DFT results

gaseous SiH2Me, name: dihydrido(methyl)silicon by ωB97X-D3(BJ) => Hirshfeld partial charge on silicon 0.22 e, Hirshfeld charge q per single-atom H ligand on the central Si -0.07 e, methyl ligand Hirshfeld charge q(Me) -0.07 e, Hirshfeld N_α − N_β for the Si atom 0.82, Hirshfeld spin density on each terminal H of the central Si atom 0.05, methyl Hirshfeld spin population 0.09
gaseous SiFI2⁻, singlet, anion of: fluorodiiodosilyl radical by ωB97X-D3(BJ) => Hirshfeld partial charge on silicon -0.01 e, Hirshfeld partial charge on fluorine -0.26 e, per-atom I Hirshfeld charge -0.37 e
gaseous SiMe3(OPh)⁺, doublet, cation of: trimethyl(phenoxy)silane by ωB97X-D3(BJ) => Hirshfeld partial charge on silicon 0.48 e, Hirshfeld charge on each CH3 ligand -0.02 e, Hirshfeld charge on the phenoxo ligand 0.58 e, Hirshfeld N_α − N_β for the Si atom 0.01, Hirshfeld spin population per CH3 ligand 0.01, Hirshfeld spin population on the phenoxo ligand 0.98
gaseous SiH3I⁺, doublet, cation of: iodosilane by ωB97X-D3(BJ) => Hirshfeld partial charge on silicon 0.45 e, per-atom H Hirshfeld charge -0.01 e, Hirshfeld partial charge on iodine 0.57 e, Hirshfeld N_α − N_β for the Si atom 0.03, Hirshfeld atomic spin population of each H 0.00, Hirshfeld N_α − N_β for the I atom 0.94
gaseous SiHFBr⁻, singlet, anion of: bromofluorosilyl radical by ωB97X-D3(BJ) => Hirshfeld partial charge on silicon -0.14 e, Hirshfeld partial charge on hydrogen -0.16 e, Hirshfeld partial charge on fluorine -0.30 e, Hirshfeld partial charge on bromine -0.41 e
gaseous SiMeBr3⁺, doublet, cation of: tribromo(methyl)silane by ωB97X-D3(BJ) => Hirshfeld partial charge on silicon 0.38 e, methyl ligand Hirshfeld charge q(Me) 0.08 e, minimum Hirshfeld atomic charge q(Br) 0.08 e, most positive Hirshfeld charge on a single Br atom 0.23 e, Hirshfeld N_α − N_β for the Si atom 0.01, methyl Hirshfeld spin population 0.00
gaseous SiF2(NEt2)⁺, singlet, cation of: (diethylamido)difluorosilicon by ωB97X-D3(BJ) => Hirshfeld partial charge on silicon 0.87 e, per-atom F Hirshfeld charge -0.10 e, Hirshfeld fragment charge q(NEt2) 0.33 e
gaseous SiOClBr⁻, doublet, anion of: bromochlorooxosilicon by ωB97X-D3(BJ) => Hirshfeld partial charge on silicon 0.14 e, Hirshfeld partial charge on oxygen -0.57 e, Hirshfeld partial charge on chlorine -0.27 e, Hirshfeld partial charge on bromine -0.30 e, Hirshfeld N_α − N_β for the Si atom 0.59, Hirshfeld N_α − N_β for the O atom 0.15
gaseous SiMe2(OMe)⁺, singlet, cation of: methoxodimethylsilicon by ωB97X-D3(BJ) => Hirshfeld partial charge on silicon 0.74 e, Hirshfeld charge on each CH3 ligand 0.11 e, methoxy group Hirshfeld charge q(OMe) 0.05 e
gaseous SiH2(NEt2)⁻, singlet, anion of: (diethylamido)dihydridosilicon by ωB97X-D3(BJ) => Hirshfeld partial charge on silicon -0.24 e, minimum Hirshfeld atomic charge among terminal H atoms on the central Si -0.17 e, most positive Hirshfeld partial charge on a single terminal H at the Si centre -0.15 e, Hirshfeld fragment charge q(NEt2) -0.44 e
gaseous SiHCl3, name: trichlorosilane (TCS) by ωB97X-D3(BJ) => Hirshfeld partial charge on silicon 0.35 e, Hirshfeld partial charge on hydrogen -0.05 e, per-atom Cl Hirshfeld charge -0.10 e
gaseous Si(NMe2)(OMe)3, name: (dimethylamino)trimethoxysilane by ωB97X-D3(BJ) => Hirshfeld partial charge on silicon 0.53 e, NMe₂ fragment Hirshfeld charge -0.09 e, q_min (Hirshfeld, one OMe ligand) -0.15 e, highest sum of Hirshfeld atomic charges within one methoxide ligand -0.14 e
gaseous SiCl3I⁺, doublet, cation of: trichloroiodosilane by ωB97X-D3(BJ) => Hirshfeld partial charge on silicon 0.37 e, minimum Hirshfeld atomic charge q(Cl) 0.03 e, most positive Hirshfeld charge on a single Cl atom 0.04 e, Hirshfeld partial charge on iodine 0.54 e, Hirshfeld N_α − N_β for the Si atom 0.01, minimum Hirshfeld atomic spin population ρ_s(Cl) 0.00
gaseous SiF3⁻, singlet, anion of: silicon trifluoride by ωB97X-D3(BJ) => Hirshfeld partial charge on silicon -0.07 e, per-atom F Hirshfeld charge -0.31 e
gaseous SiMe3(NHtBu), name: (tert-butylamino)trimethylsilane by ωB97X-D3(BJ) => Hirshfeld partial charge on silicon 0.40 e, Hirshfeld charge on each CH3 ligand -0.11 e, Hirshfeld charge on the tert-butylamido ligand -0.09 e
gaseous Si(NMe2)3(OMe)⁺, doublet, cation of: tris(dimethylamino)(methoxy)silane by ωB97X-D3(BJ) => Hirshfeld partial charge on silicon 0.52 e, q_min (Hirshfeld, one NMe2 ligand) 0.03 e, highest net Hirshfeld charge of any dimethylamide ligand 0.33 e, methoxy group Hirshfeld charge q(OMe) -0.06 e, Hirshfeld N_α − N_β for the Si atom 0.01, minimum Hirshfeld-partitioned net spin population of an N(CH₃)₂ ligand 0.00